NiCoFe2 (space group P4/mmm)
functional: DFT-r2SCAN
formation energy: -0.1 eV/atom